Computed values

Al2GaIn3As2Sb4 (space group P1) by MS2 (remark: doubtful: it includes the strain energy of another functional's geometry) => formation energy referenced to the Cm phases of Ga2AlAsSb2 and In2AlAsSb2 -0.132 meV per atom